formula	symmetry	method	result
rhombohedral CdMg2O8Zn5	R3m, no. 160	HSE06	calculated widest DOS gap near the Fermi level EF 1.813 eV; calculated energy gap between occupied and unoccupied states 1.813 eV
monoclinic Al3GaS4Se2	Cm, no. 8	PET-OMat-S (machine-learned potential)	formation energy from the elements -0.9 eV/atom